LaInF6 [Fm-3m] (+1% biaxial strain in the (001) plane) was studied in PBEsol, where its static dielectric constant equals 6.3. Within optB88-vdW, TaTi₂Co₉ [P3̄m1] is found to have a density of states within about 0.4 eV of the Fermi level of 1.306 states/eV per atom. Pt₄Al₃GaGe₄ [P4̄3m] was studied in r2SCAN, where its energy of mixing from PtAlGe and PtGaGe in the F-43m structure equals -0.027 meV/atom. TaNbS₂Se₂ [P3m1] was studied in rVV10, where its density of states within about 0.2 eV of the Fermi level equals 0.898 states/eV per atom. Within mBEEF, YHf₂N₃ [P3̄m1] (+2% uniaxial strain along [0001], other dimensions held) is found to have a calculated band gap of 0.00 eV. HfTiSe4 [P2/m] (+2% biaxial strain in the (100) plane, other dimensions held) was studied in rVV10, where its lowest optical phonon at the zone centre (negative if imaginary) equals -89.48 cm⁻¹. alpha-lead dioxide was studied in PBEsol, where its lowest optical phonon at the zone centre (negative if imaginary) equals 77.72 cm⁻¹. ZrIrLiAl [F-43m] was studied in PBEsol, where its formation energy equals -0.72 eV/atom.